DFT results

At the DFT (r2SCAN) level, orthorhombic MnPt2Al (Cmmm) (biaxial ε∥ = +2%, (010) plane) (remark: not the ground state) shows a volume of 14.8 Å³ per atom.
According to AM05, tetragonal Hf3FeRh2 (P4/mmm) (biaxial ε∥ = +2.4%, (001) plane) has a density of states within about 0.2 eV of the Fermi level of 0.731 states/eV per atom, a spin polarisation near the Fermi level of 21.83 % and a largest spin moment on one atom of 0.929 μB.
At the DFT (r2SCAN) level, orthorhombic Ti3Ir2NiIn2Si (Amm2) (ordered Pm structure with 55% unlike-atom pairs) (remark: doubtful: a label or description may not fit the structure that was computed) shows a density of states within about 0.4 eV of the Fermi level of 0.503 states/eV per atom and an energy relative to the Amm2 order of 11.97 meV/atom.
According to revTPSS, TiNbPb2As2 (P4mm) has a density of states within about 0.2 eV of the Fermi level of 0.444 states/eV per atom.
At the DFT-PBEsol level, orthorhombic Ta2OsIr2NiZn2 (C222) (C222 configuration) shows a density of states within about 0.4 eV of the Fermi level of 0.426 states/eV per atom.
According to DFT (r2SCAN), monoclinic Cr2TiTaN4 (Cm) has a density of states within about 0.4 eV of the Fermi level of 0.287 states/eV per atom and a largest spin moment on one atom of 2.488 μB.
According to DFT (r2SCAN), orthorhombic TiNbSi4 (F222) (-1.2% uniaxial strain parallel to [010]) has a longest distance from Nb to its first shell of neighbours of 2.788 Å and a mean transverse strain of 0.102 %.
At the DFT-PBEsol level, Co2MnGa (P4/mmm) (started as P4/mmm (form 1)) shows an elastic constant C12 of 180.3 GPa, an elastic constant C13 of 174.8 GPa, an elastic constant C33 of 284.2 GPa, an elastic constant C44 of 136.4 GPa, a largest spin moment on one atom of 2.620 μB and a Poisson's ratio (Hill average) of 0.304. Measurements on Co2MnGa (L21, Fm-3m) find an ordered moment of 3 μB (for Mn).
According to AM05, Nb2RuIrO8 (Imm2) (+1.5% biaxial strain in the (001) plane) has a net moment of 0.07 μB per atom.
At the DFT-PBEsol level, orthorhombic SnSi2O6 (C222) (lattice fixed to that of Si2GeO6) (remark: doubtful) shows a hole mass (harmonic mean over directions) of 2.044 m_e.
According to hybrid DFT (HSE06), Rb3K2CuAsP (R-3m) (R-3m order with 100% unlike pairs) has an energy of formation of -0.33 eV per atom.
According to r2SCAN+rVV10, V2ReS6 (Cm) (+1.5% uniaxial strain along [010]) has a density of states within about 0.2 eV of the Fermi level of 0.410 states/eV per atom, an energy relative to the unstrained cell of 2.301 meV/atom and a uniaxial stress, positive in tension of 2.876 GPa.
At the vdW-DF-cx level, monoclinic Y6ScInN8 (P2/m) shows a calculated band gap of 0.43 eV.
According to DFT (r2SCAN), triple perovskite barium nickel niobate (remark: doubtful) has a mean electron mass of 1.16 electron masses.
At the DFT-PBEsol level, trigonal Hf2MoSiC4 (P3m1) (ordered P3m1 structure with 30% unlike-atom pairs) shows a calculated band gap of 0.00 eV.
According to OFR2, Zr4MoGa (P4/mcc) has a density of states within about 0.4 eV of the Fermi level of 1.045 states/eV per atom.